Computed values

Crystal, Space group, System, Theory, Result
monoclinic ordered AuAsSe0.5S0.5, "Pc, #7", -, rev-vdW-DF2, average volume per atom 22.6 Å^3/atom
PtCd15, P-6m2, -, r2SCAN+SOC, density of states within about 0.4 eV of the Fermi energy 0.240 states/eV per atom
orthorhombic H3GaNF3, "Aem2, #39", (010) plane strained biaxially by +0.75%, PET-OMat-S+D3(BJ) (machine-learned potential), energy difference ΔE with respect to the unstrained lattice 0.262 meV atom⁻¹; average in-plane stress (σ_xx + σ_yy)/2 (tensile > 0) 0.592 GPa
Hf2FeIn, P4/mmm, -, HSE, density of states within about 0.2 eV of the Fermi energy 0.343 states/eV per atom; spin polarization near the Fermi level 25.11 %; max. atomic spin moment m_s 1.979 μ_B
cubic SnTiPb2O6, "Fm-3m, #225", -, SevenNet-0 (machine-learned potential), polycrystalline shear modulus in the Voigt-Reuss-Hill approximation 65.77 GPa; aggregate Young's modulus Y (VRH) 174.1 GPa; single-crystal elastic constant C11 275.6 GPa; single-crystal elastic constant C12 109.1 GPa; single-crystal elastic constant C44 56.15 GPa; ν_VRH 0.324
Cu2HgSiS2Te2, Fmm2, -, r²SCAN, average volume per atom 23.6 Å^3/atom
Ni2GaS3, Cm, -, r²SCAN, formation energy from the elements -0.59 eV/atom
orthorhombic InAl2As3, "Cmc21, #36", uniaxial strain ∥ [001]: -1.5%, HSE, theoretical E_g (direct) 1.952 eV; energy difference ΔE with respect to the unstrained lattice 2.280 meV atom⁻¹; stress along the uniaxial loading direction (positive for tension) -1.981 GPa